Simulation summary

| formula | space group | system | theory | result |
|---|---|---|---|---|
| Rh₄AlZn₃ | Im-3m | - | GGA-PBEsol | average volume per atom 13 Å³/atom |
| B₂NAs | P-4m2 | +3% [110] uniaxial strain, lateral dimensions fixed | GGA-PBE | E_strain 9.775 meV per atom; σ (uniaxial, tension positive) 10.69 GPa |